* adsorbate-free Ir (111) facet, surface Ir atom (bonded to 9 Ir, and to Si of the adsorbate; 0.1 Å above the adsorbate-free surface's top heavy atom) beside reacted SiMeCl3 (split into CH3Cl2Si (on Ir) and Cl (on Ir)), surface concentration Γ = 0.98 nm⁻²: r2SCAN ΔSCF on r2SCAN+rVV10 geometries (remark: its lab check passed, but had no case like this; other products may be lower) Ir 4f7/2 binding energy (referenced to the Fermi level, calibrated to one measured line) 60.53 eV, iridium 4f7/2 core-electron binding energy shift (ΔCEBE) from the same level in the substrate -0.28 eV, initial-state contribution to the Ir 4f7/2 core-level shift relative to the substrate peak -0.52 eV, Ir 4f7/2 final-state shift vs. the substrate line 0.24 eV